First-principles data

A15 IrMo3, -1% uniaxial strain along [111]; HSE06; lowest optical phonon at the zone centre (negative if imaginary): 77.58 cm⁻¹
Ga2Lu2P2SbAs (space group P2, no. 3), on the lattice of In2Ga2P2SbAs; r2SCAN; lowest optical phonon at the zone centre (negative if imaginary): 18.87 cm⁻¹
IrRbS2 (space group R-3m, no. 166); PET-MAD-S 1.6+D3(BJ) (machine-learned potential); lowest optical phonon at the zone centre (negative if imaginary): 82.02 cm⁻¹
Zn2Cd3Se2Te3 (space group R3m, no. 160); PBEsol; lowest optical phonon at the zone centre (negative if imaginary): 21.87 cm⁻¹; mean lattice thermal conductivity at 300 K: 2.678 W/(m K); lattice thermal conductivity across the c axis at 300 K: 2.786 W/(m K); mean lattice thermal conductivity at 300 K with a single isotope of each element: 2.713 W/(m K)